Calculated properties

When B1 LaS is calculated with DFT (r2SCAN), the phonon-limited resistivity at 300 K is 17.0 μΩ cm. As measured, it has a resistivity of 25 μΩ cm (cubic). When HoCoC$_2$ (Amm2, no. 38) is calculated with DFT (r2SCAN), the phonon-limited resistivity at 300 K is 55.0 μΩ cm. We ran DFT (r2SCAN) on RhGe4 (P3121) and found that its phonon-limited resistivity at 300 K is 120.0 μΩ cm. We ran PBEsol + SOC on Ir2HfAl (I4/mmm) and found that its phonon-limited resistivity at 300 K is 12.0 μΩ cm. When fluorite-type PtSn$_2$ (Fm-3m, no. 225) is calculated with DFT (r2SCAN), the phonon-limited resistivity at 300 K is 12.0 μΩ cm. We ran DFT (r2SCAN) on Sc4AgGa3 (P4/mmm) and found that its phonon-limited resistivity at 300 K is 49.0 μΩ cm. We ran PBEsol + SOC on Cu2Sb (P4/nmm) and found that its phonon-limited resistivity at 300 K is 9.5 μΩ cm. We ran DFT (r2SCAN) on ErNi4B (P6/mmm) and found that its phonon-limited resistivity at 300 K is 18.0 μΩ cm. When LaMg$_2$ (P6$_3$/mmc, no. 194) is calculated with DFT (r2SCAN), the phonon-limited resistivity at 300 K is 150.0 μΩ cm. We ran DFT (r2SCAN) on LaNiC$_2$ (Amm2, no. 38) and found that its phonon-limited resistivity at 300 K is 79.0 μΩ cm. When Hf3C2N (P-3m1) is calculated with DFT (r2SCAN), the phonon-limited resistivity at 300 K is 10.0 μΩ cm. We ran DFT (r2SCAN) on SrMgPd (Pnma, no. 62) and found that its phonon-limited resistivity at 300 K is 14.0 μΩ cm. When SrNi$_2$P$_2$ (I4/mmm, no. 139) is calculated with DFT (r2SCAN), the phonon-limited resistivity at 300 K is 30.0 μΩ cm. We ran PBEsol + SOC on Zr2Ir (I4/mcm) and found that its phonon-limited resistivity at 300 K is 180.0 μΩ cm. We ran PBEsol + SOC on Hf2Ag (I4/mmm) and found that its phonon-limited resistivity at 300 K is 21.0 μΩ cm. When SrNb$_4$O$_6$ (P4/mmm, no. 123) is calculated with DFT (r2SCAN), the phonon-limited resistivity at 300 K is 39.0 μΩ cm.